{"formula": "Zr5Pt2Cu3In3Sn2", "sg": "C2", "xc": "r2SCAN+rVV10", "calculated electronic band gap [eV]": 0.27}
{"formula": "Sc2Ta7O2", "sg": "I4/mmm", "xc": "r2SCAN", "calculated electronic band gap [eV]": 0.00}
{"formula": "Li3Al3Sb2Te2Br2", "sg": "P-4m2", "xc": "DD-RSH-CAM with spin-orbit coupling", "calculated electronic band gap [eV]": 2.40}
{"formula": "Sr8O7", "sg": "Fm-3m", "xc": "G0W0 with spin-orbit coupling", "calculated electronic band gap [eV]": 1.79}
{"formula": "AlTi15O32", "sg": "P-4m2", "xc": "r2SCAN+U", "calculated electronic band gap [eV]": 0.00}
{"formula": "Se5S", "sg": "C2", "xc": "HSE06", "calculated electronic band gap [eV]": 1.69}
{"formula": "MgS", "sg": "P4", "xc": "HSE06", "calculated electronic band gap [eV]": 3.00}
{"formula": "Ca2Mg7As3P3", "sg": "P31m", "xc": "HSE06", "calculated electronic band gap [eV]": 1.79}
{"formula": "La2N3H3", "sg": "P-1", "xc": "r2SCAN", "calculated electronic band gap [eV]": 2.45}
{"formula": "Zr2GeSeS4", "sg": "R3m", "xc": "HSE06", "calculated electronic band gap [eV]": 1.05}
{"formula": "BiInF8", "sg": "I4/m", "xc": "HSE06+D3", "calculated electronic band gap [eV]": 3.66}
{"formula": "Ba5Bi2Te2", "sg": "P21/c", "xc": "HSE06", "calculated electronic band gap [eV]": 1.44}
{"formula": "Mg3InGaO6", "sg": "R3m", "xc": "TASK", "calculated electronic band gap [eV]": 3.97}
{"formula": "Ba5(BO3)3Br", "sg": "P63", "xc": "HSE06", "calculated electronic band gap [eV]": 4.66}
{"formula": "Na3Ba4AgTe3SeF4", "sg": "Cm", "xc": "r2SCAN+rVV10", "calculated electronic band gap [eV]": 2.66}
{"formula": "BaSi4O9", "sg": "Ama2", "xc": "HSE06", "calculated electronic band gap [eV]": 6.62}
{"formula": "NbWC2", "sg": "P63/mmc", "xc": "r2SCAN", "calculated electronic band gap [eV]": 0.00}
{"formula": "AsP3S6", "sg": "P21/m", "xc": "HSE06+D3", "calculated electronic band gap [eV]": 2.83}
{"formula": "Ce6UO15", "sg": "P3m1", "xc": "r2SCAN", "calculated electronic band gap [eV]": 0.68}
{"formula": "LaUSe2", "sg": "R-3m", "xc": "r2SCAN", "calculated electronic band gap [eV]": 0.00}
{"formula": "NiPd4Pt8Al", "sg": "R-3m", "xc": "r2SCAN", "calculated electronic band gap [eV]": 0.00}
{"formula": "BaSc2IrGe", "sg": "P4/nmm", "xc": "r2SCAN", "calculated electronic band gap [eV]": 0.00}
{"formula": "CuNbMo2Se6", "sg": "Cmc21", "xc": "HSE06", "calculated electronic band gap [eV]": 0.99}
{"formula": "Ca3N4", "sg": "P-1", "xc": "HSE06", "calculated electronic band gap [eV]": 1.24}
{"formula": "Cs4TlPb2SbF12", "sg": "R-3", "xc": "HSE06", "calculated electronic band gap [eV]": 4.43}
{"formula": "LiCuAl2S4", "sg": "Pmn21", "xc": "HSE06", "calculated electronic band gap [eV]": 3.49}
{"formula": "Ca2LaYGa2O8", "sg": "P21/m", "xc": "HSE06", "calculated electronic band gap [eV]": 5.10}
{"formula": "BiSb3S6", "sg": "P21/m", "xc": "HSE06", "calculated electronic band gap [eV]": 1.40}
{"formula": "ordered Ta1.5Nb0.5Si", "sg": "Fmm2", "xc": "r2SCAN", "calculated electronic band gap [eV]": 0.00}
{"formula": "B5C6N5", "sg": "Cm", "xc": "HSE06 with spin-orbit coupling", "calculated electronic band gap [eV]": 1.31}
{"formula": "K2NiSb2", "sg": "Cmcm", "xc": "HSE06", "calculated electronic band gap [eV]": 1.11}
{"formula": "Ca3MoO6", "sg": "P21/c", "xc": "DD-r2SCANH with spin-orbit coupling", "calculated electronic band gap [eV]": 4.61}